Task: estimate the DFT (PBEsol) result for MgC2 [I4/mmm].
Answer: lowest optical-branch frequency at the BZ center (negative for an imaginary mode) 170.2 cm-1, average electronic part of the relative permittivity 4.615, n_∞ (orientational average) 2.148 and n_e − n_o 0.377

Q: What does DFT (PBEsol) give for GaN (under biaxial strain of +1.5% in the (0001) plane)?
A: The ε(0) is 10.8.
Experiment gives unstrained GaN (wurtzite, P63mc) a static permittivity of 9.

Task: estimate the DFT (PBEsol) result for ilmenite-type ZnSiO3 (external pressure of 4.5 GPa).
Answer: lattice parameter a 4.749 angstrom, lattice constant c 13.62 angstrom, crystallographic density D_x 5.298 g cm⁻³, average distance from each atom to its closest neighbor 1.813 angstrom and average nearest-neighbor distance at the 6-coordinate Si site 1.796 angstrom
Experimentally, ZnSiO3 (ilmenite, R-3) at ambient pressure has a = 4.746, c = 13.757 Å and a density of 5.253 g/cm³ (X-ray density, powder X-ray diffraction).

Task: estimate the MACE-MPA-0 (machine-learned potential) result for ordered Ta0.5Nb0.5N [Imm2].
Answer: formation enthalpy -1.09 eV atom⁻¹

Task: estimate the DFT (PBE) result for ordered MoGe0.75Sn0.25 [R3m].
Answer: crystallographic density D_x 8.331 g cm⁻³, average distance from each atom to its closest neighbor 2.563 angstrom, lattice parameter a 4.347 angstrom, lattice constant c 26.32 angstrom and average nearest-neighbor distance at the 4-coordinate Mo site 2.628 angstrom

Task: estimate the DFT (r2SCAN) result for SnPbS2 [P4/mmm] ([110], [001] shear strain component = +4.5%) (remark: without LO-TO splitting).
Answer: top zone-centre optical mode 132 cm-1

Task: estimate the PET-MAD-S 1.6+D3(BJ) (machine-learned potential) result for LiAsBr4 [R-3m].
Answer: G_VRH 14.13 GPa, polycrystalline Young's modulus (Hill) 37.59 GPa, elastic constant C11 48.59 GPa, elastic constant C12 23.36 GPa, elastic constant C13 31.42 GPa and elastic constant C33 74.88 GPa

Q: What does PBE+D3(BJ) give for ordered AlSe0.5S0.5 [P-6m2]?
A: The lowest optical-branch frequency at the BZ center (negative for an imaginary mode) is 25.57 cm-1 and the average electronic part of the relative permittivity is 6.413.